hexagonal LaCu2Ga3 in P6/mmm; HSE; mean atomic volume: 17.6 Å^3/atom
orthorhombic TaNbAsP in Pmm2, -2% (001) biaxial strain; SevenNet-l3i5 (machine-learned potential); mean atomic volume: 16.7 Å^3/atom